Simulation summary

- NaHf2VF11 [C2/m]: r²SCAN+U B0 72 GPa
- rhombohedral Sn₄MgSe₅ [R3̄m]: r²SCAN+rVV10 B0 58 GPa
- monoclinic GdKP₄O₁₂ [P2₁]: r2SCAN B0 53 GPa
- Ca2RhIn3 [P63/mmc]: r2SCAN B0 66 GPa
- orthorhombic Bi₂Sn₅Y₃ [Cmmm]: r²SCAN+rVV10 B0 63 GPa
- trigonal Ti₆ON₂ [P3̄1m]: r2SCAN B0 193 GPa
- rhombohedral VTi₃GaSe₈ [R3m]: r2SCAN B0 58 GPa
- Ag7Sb [Fm-3m]: r2SCAN B0 93 GPa